Computed values

[r2SCAN] Cu2Au5Al2 (space group P1): resistivity times mean free path along worst axis = 17.8 ×10⁻¹⁶ Ω m²
[r²SCAN+rVV10] Ba3P3I2 (space group Pnma): shear modulus = 17.7 GPa, Young's modulus = 44.9 GPa, Poisson ratio = 0.26, density = 4.54 g/cm³, hydrostatic bulk modulus = 31.7 GPa, universal anisotropy index = 0.28
[r2SCAN] YNi3Sn2 (space group P-62m): electrons per atom (filled shells, Sn 5p) = 3.1, band centre from the Fermi level (filled shells, Sn 5p) = -3.50 eV
[r²SCAN+rVV10] La8As3SeS4 (space group R-3m): absorption of a small sphere in water (400 to 700 nm) = 11 μm²/μm³, absorption of a small sphere in water (700 to 1350 nm) = 28 μm²/μm³
[r2SCAN] zinc tetracyanoplatinate (ZnPt(CN)4) (space group P42/mcm): field gradient Vzz (N) = -4.43 ×10²¹ V/m², field gradient's asymmetry (N) = 0.13, quadrupole coupling size (N) = 2.19 MHz, highest NQR line (N) = 1.71 MHz
[r2SCAN] Cr3Fe3SiAs2 (space group P-62m): electrons per atom (filled shells, Cr 3d) = 5.1, band centre from the Fermi level (filled shells, Cr 3d) = -2.12 eV, electrons per atom (filled shells, Fe 3d) = 6.9, band centre from the Fermi level (filled shells, Fe 3d) = -2.53 eV, electrons per atom (filled shells, Si 3p) = 3.1, band centre from the Fermi level (filled shells, Si 3p) = -4.39 eV
[r2SCAN] ScZr2Ru3 (space group P-3m1): reflectance (450 nm) = 47 %, reflectance (550 nm) = 48 %, reflectance (633 nm) = 53 %, reflectance (650 nm) = 54 %
[r2SCAN] LaIrAuGa2 (space group P4/nmm): interband ε2 (0.5 eV) = 78, interband ε2 (0.75 eV) = 52, interband ε2 (1 eV) = 37, interband ε2 (1.25 eV) = 27, interband ε2 (1.5 eV) = 23, interband ε2 (2 eV) = 16
[r2SCAN] CaRuPd2Ga4 (space group R-3m), 99Ru Mössbauer parameters: isomer shift against Ru metal (Ru) = -0.58 mm/s, quadrupole coupling (Ru) = 0.03 mm/s
[r2SCAN] MnRh4Ga5 (space group P4/mmm): states at the Fermi level per eV per atom of its element (Mn 3d) = 0.46, states at the Fermi level per eV per atom of its element (Rh 4d) = 0.34, states at the Fermi level per eV per atom of its element (Ga 4s) = 0.049, states at the Fermi level per eV per atom of its element (Ga 4p) = 0.13
[r2SCAN] Ho2Te4O11 (space group C2/c): mean Bader basin volume (Ho) = 12.5 Å³, mean Bader basin volume (Te) = 17.3 Å³, mean Bader basin volume (O) = 13.6 Å³
[r2SCAN] TiSi2-type titanium digermanide (remark: metallic, and in good metals electrons carry most of the heat): electronic thermal conductivity by Wiedemann Franz at 300 K = 52 W/(m K), bulk over shear modulus = 1.33, longitudinal sound speed = 6.01 km/s, transverse sound speed = 3.68 km/s, mean sound speed = 4.07 km/s, Debye temperature = 482 K, minimum lattice thermal conductivity = 1.2 W/(m K)